Computed values

Calculations on orthorhombic GdGaAl3 [Fmm2] with PET-OMat-S (machine-learned potential) yield a V/N of 20 A^3/atom. Calculations on trigonal K2NaTa3O9 [P-3m1] with PBEsol yield an E_form of -2.7 eV atom⁻¹.